Computed values

Task: estimate the HSE06 result for N_O with an additional H near the a-SiO2/a-InGaZnO4 interface, model 2 (in the amorphous SiO2, 1.8 Å away from interface 1) (remark: one site in one model; the passivant doesn't stay bonded at the defect; includes a wider rearrangement of the stack; an unsure charge correction; this method missed its lab check).
Answer: ε(+4/0) − E_VBM, a-InGaZnO4 0.85 eV

Task: estimate the r2SCAN result for oxygen-vacancy–nitrogen complex near the interface of an amorphous Al2O3 film on amorphous InGaZnO4 (in the amorphous InGaZnO4, 0.7 Å away from interface 2) (remark: one site in one model; the glass itself may hold the carrier; the passivant doesn't stay bonded at the defect; includes a wider rearrangement of the stack; an unsure charge correction; its depth differs with its charge; the same calculation in HSE06 missed its lab check).
Answer: ε(+5/+1) − E_VBM, a-InGaZnO4 0.81 eV